First-principles data

Crystal  Symmetry  Case  Functional  Remark  me* [m_e]
B6N5P  Cm  -  GGA-PBE  -  0.45
TaNbO5  Pm, No. 6  +1% biaxial strain in the (001) plane  GGA-PBEsol  doubtful  0.43